DFT results

Task: estimate the ωB97X-D3(BJ) result for the gas-phase oxidative addition Ir(MeCp) + CH4 → IrH(MeCp)(CH3).
Answer: transition-state entropy at 298 K and 1 bar (relative to the separated reactants, triplet path, step 2 of 2) -131.4 J/(mol K) and zero-point contribution to the transition-state enthalpy (relative to the separated reactants, triplet path, step 2 of 2) -3.8 kJ/mol

Q: What does ωB97X-D3(BJ) give for the gas-phase ligand exchange WH2Cp2 + AlH3 → WH3Cp + AlH2Cp?
A: The relative entropy ΔS of the singlet TS in step 1 of 2 at 298 K and 1 bar (separated reactants as zero) is -150.7 J/(mol K) and the ZPE contribution to ΔH‡ referenced to infinitely separated reactants (singlet channel, step 1 of 2) is 7.8 kJ/mol.